Simulation summary

PbNbO3 (space group Pm-3m) was studied in AM05 (remark: without LO-TO splitting), where its highest zone-center phonon equals 540 cm-1.